Compound, Symmetry, System, Functional, Remark, Electron effective mass [electron masses]
rhombohedral Sb2SSeTe, R3m, -, r2SCAN+D4, -, 0.60
rhombohedral BiSbScFeO6, R3, -, DFT-PBEsol, doubtful, 3.20
monoclinic Al6P2As3Sb, Cm, -, DFT-r2SCAN, doubtful, 0.32
rhombohedral Ga4AlP2As3, R3m, -, optB88-vdW, -, 0.08
monoclinic Ag4AlIn3Te8, C2, -, DFT-PBE, doubtful: the gap is so narrow that the bands may be inverted, 0.04
orthorhombic Sn9Pb3O16, C222, -, DFT-PBE, -, 0.26
orthorhombic NaLiMg2F6, Amm2, -, PBEsol+D3(BJ), -, 0.57
WSeTe, P63mc, "sheet, 2 layers", r2SCAN+D3(BJ), -, 0.36
rhombohedral SnGeSeTe, R3m, -, DFT-PBEsol, doubtful: the gap is so narrow that the bands may be inverted, 0.11
rhombohedral InGaSSe, R3m, -, r2SCAN+D3(BJ), -, 0.17
Ge2SSe, Pm, -, GLLB-SC, -, 0.27
Sn2BiSb3Te8, Cm, "sheet, 1 layer", rev-vdW-DF2, -, 0.10